First-principles data

In the lab, V2O5 (Pmmn) shows a formation enthalpy of -1552 kJ/mol (298 K). We ran r2SCAN+rVV10 on V<sub>2</sub>O<sub>5</sub> (vanadium(V) oxide) (space group Cm) and found that its enthalpy of formation is -2.47 eV atom⁻¹.
When Cs7In5Si6O22 (space group Pm) is calculated with r2SCANh, the enthalpy of formation is -2.33 eV atom⁻¹.
When HfInBiSe (space group Cm) is calculated with r2SCAN+rVV10, the enthalpy of formation is -0.65 eV atom⁻¹.
When Ta<sub>4</sub>Si (space group Cmmm) is calculated with r2SCAN meta-GGA, the enthalpy of formation is -0.23 eV atom⁻¹.
When TiV<sub>4</sub>As<sub>3</sub> (space group Pnma) is calculated with DFT (PBEsol), the enthalpy of formation is -0.61 eV atom⁻¹.
When YNiO3 (space group Pnma) is calculated with r2SCAN meta-GGA, the enthalpy of formation is -2.52 eV atom⁻¹.
When Ca<sub>2</sub>FeNbO<sub>6</sub> (space group P1) is calculated with r2SCAN meta-GGA, the enthalpy of formation is -2.85 eV atom⁻¹.
When Cu<sub>5</sub>AgP<sub>2</sub> (space group R3m) is calculated with r2SCAN+rVV10, the enthalpy of formation is 0.07 eV atom⁻¹.
When Sr2TiVN4 (space group P4mm) is calculated with r2SCAN meta-GGA, the enthalpy of formation is -1.43 eV atom⁻¹.
When Na<sub>3</sub>CoO(CO<sub>3</sub>)<sub>2</sub> (space group P-1) is calculated with r2SCAN+U, the enthalpy of formation is -1.59 eV atom⁻¹.
We ran r2SCAN meta-GGA on V<sub>2</sub>Mn (space group I4/mmm) and found that its enthalpy of formation is -0.14 eV atom⁻¹.
We ran r2SCAN+rVV10 on GaSnSbSe<sub>5</sub> (space group Pnma) and found that its enthalpy of formation is -0.39 eV atom⁻¹.
We ran r2SCAN+rVV10 on Rb2NiCr2Te4 (space group Fmmm) and found that its enthalpy of formation is -0.59 eV atom⁻¹.
We ran r2SCAN+rVV10 on MgNi<sub>5</sub>As<sub>4</sub> (space group Amm2) and found that its enthalpy of formation is -0.28 eV atom⁻¹.
When ZnTa<sub>2</sub>N<sub>4</sub> (space group Fd-3m) is calculated with r2SCAN meta-GGA, the enthalpy of formation is -0.99 eV atom⁻¹.
We ran r2SCAN meta-GGA on La<sub>3</sub>B<sub>2</sub> (space group P4/mbm) and found that its enthalpy of formation is -0.05 eV atom⁻¹.
When BeNiHfS4 (space group R-3m) is calculated with r2SCAN+rVV10, the enthalpy of formation is -1.19 eV atom⁻¹.
We ran r2SCAN meta-GGA on AgCuZr<sub>2</sub>N<sub>2</sub>S<sub>2</sub> (space group Pm) and found that its enthalpy of formation is -1.25 eV atom⁻¹.
When Nb<sub>2</sub>MoZn<sub>6</sub> (space group P-3m1) is calculated with r2SCAN meta-GGA, the enthalpy of formation is -0.18 eV atom⁻¹.
We ran r2SCAN+U+rVV10 on MnInO(AsO4) (space group C2/c) and found that its enthalpy of formation is -1.78 eV atom⁻¹.
When ScAl4Bi4 (space group P21/c) is calculated with r2SCAN+rVV10, the enthalpy of formation is -0.17 eV atom⁻¹.
We ran r2SCAN meta-GGA on PdSn (space group P6<sub>3</sub>/mmc) and found that its enthalpy of formation is -0.49 eV atom⁻¹.
When YScPa<sub>2</sub>O<sub>8</sub> (space group P4/mmm) is calculated with r2SCAN meta-GGA, the enthalpy of formation is -3.94 eV atom⁻¹.
When SrCaNd<sub>2</sub>Co<sub>4</sub> (space group P3m1) is calculated with r2SCAN meta-GGA, the enthalpy of formation is 0.01 eV atom⁻¹.
When TiWC<sub>2</sub> (space group P6<sub>3</sub>/mmc) is calculated with r2SCAN meta-GGA, the enthalpy of formation is -0.57 eV atom⁻¹.
We ran r2SCAN meta-GGA on MnGa<sub>2</sub>Si<sub>3</sub> (space group P2<sub>1</sub>/c) and found that its enthalpy of formation is 0.02 eV atom⁻¹.
When YCo<sub>2</sub>Cu (space group R-3m) is calculated with r2SCAN meta-GGA, the enthalpy of formation is -0.14 eV atom⁻¹.
We ran r2SCAN+rVV10 on PbSnTe<sub>2</sub> (space group P4/mmm) and found that its enthalpy of formation is -0.38 eV atom⁻¹.
When CuIn<sub>2</sub>WO<sub>4</sub> (space group P-1) is calculated with r2SCAN meta-GGA, the enthalpy of formation is -1.49 eV atom⁻¹.
When Mn2CoSi3 (space group P3) is calculated with r2SCAN meta-GGA, the enthalpy of formation is -0.36 eV atom⁻¹.
We ran r2SCAN+U on NiGaF<sub>5</sub> (space group Immm) and found that its enthalpy of formation is -2.56 eV atom⁻¹.
We ran r2SCAN meta-GGA on LaGaO<sub>2</sub> (space group P2<sub>1</sub>) and found that its enthalpy of formation is -2.72 eV atom⁻¹.